Formula  Space group  Case  Method  Computed width of the largest electronic gap close to EF [eV]  Computed occupied-unoccupied gap [eV]  net μ_spin per cell [Bohr magnetons]  Maximum site-projected spin moment [Bohr magnetons]
SrSiO3  Pm-3m  Nb substituting for Si, 12.5% Nb  DFT-HSE06  2.707  1.603  1  0.751